Computed values

According to SevenNet-0+D3(BJ) (machine-learned potential), the Cd(In) defect (site 2 of 7) in ordered In₀.₈₇₅Ga₀.₁₂₅Se₀.₇₅S₀.₂₅ [P3m1] (on 1 of 21 sublattice sites) has a substitution energy of 0.53 eV.
At the PBEsol level, Ta10Ge7 [P-31m] shows a density of states within about 0.4 eV of the Fermi level of 0.465 states/eV per atom, a shear modulus (Hill average) of 98.84 GPa, a Young's modulus (Hill average) of 255.7 GPa, an elastic constant C11 of 360.1 GPa, an elastic constant C12 of 137.8 GPa and an elastic constant C13 of 127.8 GPa.
At the PBEsol level, O substituting for F in Li2TiF6 [P-31m] (2.78% O) shows a net spin moment of the cell of 1 μB and a largest spin moment on one atom of 0.788 μB.
At the PBEsol level, CaAu₂Al [Pnma] shows a formation energy of -0.70 eV/atom.
According to r2SCAN, the (100) surface of Ba3In2Ge2 [Immm] (8.9 Å film) has a work function of 3.00 eV.
According to r2SCAN, ordered Cu₂ZnSiS₃Te₀.₅Se₀.₅ [Pm] has a computed band gap of 0.93 eV.
At the HSE06 level, the (100) surface plane of TaSiP [P4/nmm] (thickness t = 10.2 Å) (remark: doubtful: it includes the strain energy of another functional's geometry) shows a surface energy of 2.19 J/m2.
According to HSE06, Au4Si [C2221] has a computed band gap of 0.00 eV.
According to HSE06, AuCu₃Al₂ [I4₁/amd] has a computed band gap of 0.00 eV.
At the vdW-DF-cx level, Cd substituting for Rh in CuRhSnSe4 [Imma] (1 in 4) (remark: doubtful) shows a net spin moment of the cell of 0.000 μB and a largest spin moment on one atom of 0.000 μB.
According to PBEsol, Bi substituting for S (site 1 of 4) in 8H-ZnS [P63mc] (1 in 32) has a substitution energy of 3.66 eV.
According to PBEsol+D3(BJ), the (112̄0) surface plane of ordered In₀.₇₅Ga₀.₂₅As [P3m1] (thickness t = 10.5 Å) (remark: doubtful: it includes the strain energy of another functional's geometry) has a surface energy of 0.70 J/m2.
According to SevenNet-l3i5 (machine-learned potential), the (110) surface plane of CaLaZn [I4mm] (thickness t = 7.6 Å) has a surface energy of 0.42 J/m2.
According to HSE06, Nb₂CuC MAX phase has a computed band gap of 0.00 eV.
According to GAM, the Rb(Cs) defect (site 2 of 2) in CsFeF₄ [P4/nmm] (on 1 of 4 sublattice sites) (remark: not the ground state) has a substitution energy of 0.05 eV.
At the HSE06 level, the P(O) defect (next to 2 Ge and 1 Si) in ordered Ge₀.₅Si₀.₅O₂ [Cmmm] (on 1 of 32 sublattice sites) shows a lattice constant a of 6.183 Å, a lattice constant b of 6.172 Å, a lattice constant c of 2.781 Å, a mean distance from the doped site to its 3 nearest neighbours of 2.108 Å and a change in volume per atom of 4.159 %.
At the PBEsol level, the Te(As) defect (site 6 of 6) in ordered GaP₀.₂₅As₀.₇₅ [Cm] (on 1 of 12 sublattice sites) (remark: doubtful) shows a substitution energy of 1.00 eV.
At the WC level, the (110) surface plane of CoAgCu₄ [P4mm] (thickness t = 3.7 Å) shows a magnetic moment of 0.32 μB/atom.
At the r2SCAN level, the (100) surface of Ti8In [I4/mmm] (17.7 Å film) shows a density of states within about 0.2 eV of the Fermi level of 1.322 states/eV per atom.
According to r2SCAN, the (100) surface plane of SrCaAg [I4mm] (thickness t = 9.5 Å) has a work function of 3.04 eV.
At the optB88-vdW level, the (100) surface of BaSr8Ca4 [I4/m] (14.8 Å film) shows a work function of 2.57 eV.
According to SOGGA, ordered Mn₂Co₄AlSn₀.₅Si₀.₅ [C2/m] (remark: doubtful: it includes the strain energy of another functional's geometry) has a formation energy of -0.35 eV/atom.
According to vdW-DF-cx, Ge2SbTe3 [P21/m] has a density of states within about 0.4 eV of the Fermi level of 0.261 states/eV per atom.
According to r2SCAN, YRuAl₁₁ [C2/m] has a density of states within about 0.4 eV of the Fermi level of 0.388 states/eV per atom.